| Crystal | Symmetry | System | Functional | Result |
|---|---|---|---|---|
| CoLaSr(100) surface | Cmcm, no. 63 | 7.8 Å thin film | HSE06 | calculated Eg 0.00 eV |
| ordered Ga0.8Al0.2P | R3m, no. 160 | - | r2SCAN | lattice parameter along the a axis 3.857 Å; lattice parameter c 47.22 Å; density 3.773 g/cm^3; mean nearest-neighbor separation 2.360 Å; minimum interatomic distance 2.358 Å |